Calculated properties

P substituting for Ni at the coincidence interface of Si-terminated NiSi2(111) with Ta-terminated WC-type TaN(0001), substituting for Ni 0.8 Å from the interface plane, one solute atom per 0.88 nm², matched at 7:12 surface cells, rotated by 10.9°, TaN strained by -1% and -1% by r2SCAN (remark: not checked against measurements; an idealized interface, with no sites tried inside the TaN) => E$_{seg}$ relative to a substitutional site in bulk NiSi$_2$ (negative if bound) -1.22 eV